| crystal | symmetry | system | theory | result |
|---|---|---|---|---|
| magnesium oxide | Fm-3m | Vac_{O}-Vac_{O} complex, charge +1, spin 1/2, about D2h symmetry, nucleus: Mg with 5 O at 2.03 to 2.10 Å, with the most spin, mean of 4 alike | DFT-HSE06 | ²⁵Mg NQCC 4.81 MHz; η_EFG 0.02; site spin magnetisation (Voronoi-cell integration) 0.097 electrons; s contribution to the site's PAW-sphere spin magnetisation 0.005 electrons; l = 1 component of the spin population in the atom's PAW sphere 0.006 electrons; Nd↑ − Nd↓ in the atom's PAW sphere 0.003 electrons |
| low quartz (silica) | - | H_{i}-Mg_{Si} complex, charge 0, spin 1/2, about C1 symmetry, nucleus: Mg with 4 O at 1.80 to 1.99 Å, part of the defect, 1.89 Å from the atom with the most spin | r2SCAN on HSE06 geometries | ²⁵Mg NQCC -20.4 MHz; site spin magnetisation (Voronoi-cell integration) -0.008 electrons |